Simulation summary

Formula; Symmetry; System; Theory; Remark; Result
substitutional fluorine impurity (F_O) in amorphous In-Ga-Zn-O of composition In:Ga:Zn = 2:1:1; -; at an O site originally bonded to Zn at 1.94 Å, In at 2.12 Å, In at 2.14 Å, In at 2.19 Å; HISS; "a learned potential made the glass; not checked against measurements; one site in one model"; "energy of reaction of ½F2 with the oxygen vacancy of charge 0 to give a filled site of charge +1 (Fermi level at the bottom of the conduction band, negative if energetically favourable) -4.34 eV; energy of reaction of ½F2 with the oxygen vacancy of charge +2 to give a filled site of charge +1 (Fermi level at the bottom of the conduction band, negative if energetically favourable) -5.30 eV"
Cl-atom loss on electron ionization of gaseous CHFCl2 (products: CHFCl⁺ + Cl + 2 e⁻); -; -; CCSD(T)//ωB97X-D3(BJ); -; thermodynamic energy threshold E_thr at 0 K 11.82 eV
(Al, Nb) co-doped monoclinic ZrO2 (P21/c) with 12.5% Al and 12.5% Nb on the cation sites; -; stress-free, one quasi-random Zr24Al4Nb4O64 cell; r²SCAN+rVV10; -; "beta angle of the monoclinic unit cell 98.2 °; crystal volume per cation-sublattice site 33.94 Å^3"
the gas-phase reaction Cu(hfac) → Cu + hfac; -; hfac: hexafluoroacetylacetonato; a collision-limit estimate on ωB97M-V//PBE0-D3(BJ); not checked against measurements; "log10 k∞ (s⁻¹), upper bound, 200 °C -22.9; log10 k∞ (s⁻¹), upper bound, 300 °C -15.9; log10 k∞ (s⁻¹), upper bound, 400 °C -10.9"
NH3 adsorbed on Ru(10-15); -; -; detailed balance with unit sticking on RPBE//rev-vdW-DF2; the same calculation in rev-vdW-DF2 missed its lab check on binding energies; "log10 k_des (s⁻¹) at 200 °C 7.1; log10 k_des (s⁻¹) at 300 °C 8.4; log10 k_des (s⁻¹) at 400 °C 9.3"
surface reaction cyclo[C(CH2CH3)(SiI2)CHCHCHCH](ads) → EtCp(ads) + SiI2(ads) on Si-terminated IrSi(011) (b < a < c setting); -; -; RPBE//rev-vdW-DF2; a lower path, on which other bonds change too, may exist; intrinsic activation energy of the surface step, from the adsorbed reactant 0.85 eV
RhSi; #62; bound B–vacancy pair, with the vacancy on the Rh site,, B next to 3 Si and 2 Rh; DFT (r2SCAN); -; "minimum B-Si distance 2.06 Å; minimum B-Rh distance 2.11 Å; B–vacancy distance (vacancy on the nearest ideal Rh site) 1.42 Å"
a-InGaZnO4 model prepared by cooling at 270 K/ps; -; "O atom (bonded to 1 In, 1 Ga and 2 Zn; 3.09 Å from the defect) at interstitial H (charge -1; as a hydroxyl; nearest metals Ga at 2.3 Å, Ga at 2.3 Å, Zn at 2.4 Å, Zn at 2.5 Å and In at 3.2 Å)"; HSE06 on r²SCAN geometries; "such values missed their lab check; a learned potential made the glass; metals trap two of the electrons, and in HSE06 such forms are almost never as stable as charge +1; includes a lasting rearrangement of the glass; the sign means little, as η is near 1"; NQCC C_Q for ¹⁷O 3.54 MHz
adsorbate-free Mo(110); -; etch step HCl(g) → Cl (on 3 Mo) + H (on 3 Mo) (HCl breaking its H-Cl bond), 1.12 nm² cell; rev-vdW-DF2//r²SCAN+rVV10; not checked against measurements; "pre-reaction adsorption energy, negative for a bound state -0.36 eV; product energy with respect to the separated reactants -2.39 eV"
dissociation of adsorbed CH3OH into adsorbed CH2OH and H on CH2CHCH2-precovered Rh(111) (3.0 CH2CHCH2 per nm²); -; 1.01 nm² cell; harmonic transition-state theory on optB88-vdW//rev-vdW-DF2; "the same calculation in rev-vdW-DF2 missed its lab check on clean surfaces' barriers; any barrier to entering the layer is left out"; log10 of the reactive uptake coefficient at 300 °C, excluding site blocking by the layer -5.0
gaseous GeH2(PMe3); -; name: dihydrido(trimethylphosphine)germanium; ωB97M-V without VV10//ωB97X-D3(BJ); not checked against measurements; average static electronic dipole polarizability 16.1 Å^3
an isolated pair of neutral Ca and Nb atoms; -; lowest electronic state found, head-on collision, by centre-of-mass energy; scalar-relativistic PBE0; not checked against measurements; "r_min at 1 eV 2.047 Å; r_min at 3 eV 1.847 Å; r_min at 10 eV 1.586 Å; r_min at 30 eV 1.337 Å; r_min at 100 eV 1.051 Å; r_min at 300 eV 0.811 Å"
rock salt-type AlN:B (20.8% of cations); -; stress-free, one quasi-random Al38B10N48 cell; r²SCAN+rVV10; -; "effective coordination of Al atoms 5.4; mean bond length of aluminum atoms 1.996 Å; effective coordination of B atoms 3.0; mean bond length of boron atoms 1.495 Å; effective coordination of N atoms 3.4; mean bond length of nitrogen atoms 1.755 Å"
RuI(CO)2⁻(g) → Ru(CO)2⁻(g) + I(g); -; -; ωB97M-V//ωB97X-D3(BJ); "not checked against measurements; unsure, as CCSD(T) disagrees"; dissociation energy D_0 4.24 eV
abstraction ScCl3(g) + SiCl3(g) → ScCl2(g) + SiCl4(g); -; -; ωB97M-V//ωB97X-D3(BJ); this method missed its lab check on transition metals' reaction enthalpies; "enthalpy change from reactants to products at 298 K 22.3 kJ/mol; ΔG of reaction at 100 °C and 1 bar 33.8 kJ/mol; ΔG of reaction at 200 °C and 1 bar 36.9 kJ/mol; ΔG of reaction at 300 °C and 1 bar 40.0 kJ/mol; ΔG of reaction at 400 °C and 1 bar 43.0 kJ/mol"
amorphous InGaZnO_x (In/Ga/Zn molar ratio 10/1/1); -; "O atom (bonded to 3 In; to 4 In without the defect; 2.26 Å from the defect) at an O vacancy (charge +2; the missing O was bonded to 4 In; nearest metals In at 2.2 Å, In at 2.5 Å, In at 2.6 Å, In at 2.6 Å and In at 3.7 Å)"; DFT (r2SCAN); "such values missed their lab check; a learned potential made the glass"; "NQCC C_Q for ¹⁷O 5.53 MHz; EFG tensor asymmetry 0.48"
tetragonal (P42/nmc) ZrO2 with La on 3.12% of the cation sites, Ga on 3.12% of the cation sites and compensating vacancies on 1.56% of the O sites; -; stress-free, one quasi-random Zr30LaGaO63 cell; hybrid DFT (HSE06); "not checked against measurements; the tetragonal cell is distorted, and is tetragonal only on average"; ε∞ (mean) 4.65
substitutional fluorine impurity (F_O) in amorphous In-Ga-Zn-O of composition In:Ga:Zn = 1:1:4; -; charge -1, as a fluoride ion, with two electrons trapped near it, with F bonded to Zn at 1.96 Å, Zn at 2.10 Å, In at 2.19 Å; DFT (r2SCAN); "a learned potential made the glass; in a larger cell the conduction band may take its electrons"; "highest harmonic vibrational frequency of the defect atoms (host fixed) 389 cm⁻¹; QTAIM charge of that F atom -0.79 e"
Ruddlesden-Popper Sr3Ti2O7 with 2 Al for Ti and 1 O vacancy in 2 formula units; -; lowest arrangement found, stress-free, space group Cmmm, the ideal Ruddlesden-Popper cell's axes a ≤ b, single domain at 0 K and fixed strain; DFT-LDA; the same calculation in r2SCAN+rVV10 missed its lab check; "isotropic average of the static dielectric tensor 22.1; static dielectric tensor component εaa 24.1; total (electronic + ionic) dielectric constant along b 24.1; static permittivity εc 18.1"
Mo(110), with half a layer of O in threefold hollows (2×1) versus methylated amorphous SiO2 (a model of SiOCH), with 2.8 Si-CH3 and 1.4 OH per nm²; -; initial uptake of tricarbonyl(2,3-dimethylbutadiene)ruthenium with no inhibitor, precursor at 10 Pa; transition-state theory on rev-vdW-DF2//r²SCAN+rVV10 (no better than guessing on published processes); "this method missed its lab check on sticking probabilities; first steps on ideal surfaces, not a film's selectivity; one patch of a glass that a learned potential made; the limits are for a further step that takes 1 s or no time; the slab may have a lower form; this approach missed its lab check on selectivity; uptake on O-covered Mo may be too high; uptake on SiOCH may be too low"; "lower limit of log10 of the uptake rate on O-covered Mo over that on SiOCH (250 °C) 8.8; lower limit of log10 of the uptake rate on O-covered Mo over that on SiOCH (350 °C) 5.1; upper limit of log10 of the uptake rate on O-covered Mo over that on SiOCH (250 °C) 15; upper limit of log10 of the uptake rate on O-covered Mo over that on SiOCH (350 °C) 14"
Ni(100) surface carrying 12.5 adsorbed hydrogen atoms per nm², with no termination before adsorption; -; reaction H(g) → H(surface), 0.96 nm² cell; r²SCAN+rVV10; this method missed its lab check; integral reaction energy at this coverage, averaged from zero coverage -2.95 eV
SiC; #216; Shockley partial of 90° character, Burgers vector 1/6⟨112⟩, line along ⟨110⟩, glide plane (111), core structure: glide set, with the single-period reconstruction, dipole array with cores 15 Å apart; DFT (r2SCAN); the same calculation in HSE06 missed its lab check; "energy of the highest occupied state above the bulk valence band maximum, taken over both cores, for a bulk band gap of 1.72 eV 0.54 eV; energy of the lowest empty state with respect to the top of the bulk valence band, taken over both cores, at a bulk energy gap of 1.72 eV 1.77 eV"
gaseous CoCl2(PH3); -; name: dichloro(phosphine)cobalt; ωB97M-V//ωB97X-D3(BJ); -; E(anion, optimized) − E(anion, neutral geometry) -0.21 eV
amorphous In-Ga-Zn oxide (In:Ga:Zn = 1:1:2); -; "Zn atom (neighbours O at 1.90, 2.04, 2.08, 2.12 and 2.19 Å; nearest metal Ga at 2.73 Å), defect-free, quenched sample 4"; HSE06 ΔSCF on r²SCAN geometries; "not checked against measurements; a learned potential made the glass"; core-electron binding energy shift ΔCEBE of Zn 2p from the Zn mean in the defect-free film -0.14 eV
amorphous InGaZnO_x (In/Ga/Zn molar ratio 1/3/6); -; In atom (bonded to 5 O at 2.05 to 2.19 Å), defect-free, quenched sample 3; LAK on r²SCAN geometries; "such values missed their lab check, which had only other elements; a learned potential made the glass"; ¹¹⁵In quadrupole coupling C_Q (eQV_zz/h) -135 MHz
N(CH3)2 adsorbed on Ni-terminated δ-Ni2Si(100) (axes b < a < c); -; -; optB88-vdW//rev-vdW-DF2; the same calculation in rev-vdW-DF2 missed its lab check; formation energy taking CH4(g), NH3(g) and H2(g) as reference states 0.89 eV
MoO(HCl)N adsorbate on the mixed molybdenum/nitrogen termination of beta-Mo2N(001); -; -; optB88-vdW//rev-vdW-DF2; "the same calculation in rev-vdW-DF2 missed its lab check; some starts fell apart, so it may be short-lived"; formation energy relative to Mo(s), HCl(g), NH3(g), H2O(g) and H2(g) -1.18 eV
Zr4Al3; #191; r2SCAN structure; r²SCAN + Boltzmann transport with a constant relaxation time; "this method missed its lab check on Hall coefficients for a constant mean free path; may not be converged"; "ordinary Hall coefficient R0 at 295 K in a weak field parallel to a (negative for electron-like carriers) 1.13 ×10⁻¹⁰ m³/C; low-field ordinary Hall coefficient RH at 295 K for B ∥ c 7.06 ×10⁻¹⁰ m³/C; directionally averaged low-field Hall coefficient R0 at T = 295 K 3.11 ×10⁻¹⁰ m³/C"
gas-phase ion-pair formation e⁻ + InF3(NHMe2) → InF2(NHMe2)⁺ + F⁻ + e⁻; -; -; ωB97M-V//ωB97X-D3(BJ); not checked against measurements; thermodynamic energy threshold E_thr at 0 K 8.72 eV
Si-terminated PtSi(011) bearing a CH adlayer (axes b < a < c); -; 1.58 nm² cell; RPBE//rev-vdW-DF2; "not checked against measurements; the surface itself rearranges"; "adlayer formation energy per adsorbate at 7.6/nm², with gaseous CH4 and H2 as reference states 2.18 eV; adlayer formation energy per adsorbate at 8.2/nm², with gaseous CH4 and H2 as reference states 2.25 eV; adlayer formation energy per adsorbate at 10.1/nm², with gaseous CH4 and H2 as reference states 2.37 eV"
hafnon (HfSiO4); -; oxygen divacancy, charge -1, spin 1/2, about C1 symmetry, nucleus: Si with 3 O at 1.69 to 1.70 Å, 3.02 Å from the atom with the most spin; DD-PBE0 on HSE06 geometries; this charge is never the stable one; N↑ − N↓ in the atom's Voronoi cell 0.089 electrons
PdBi; P21/c; r2SCAN structure, axes a < c < b; DFT (r2SCAN); -; Fermi velocity averaged over the Fermi surface 7.09 ×10⁵ m/s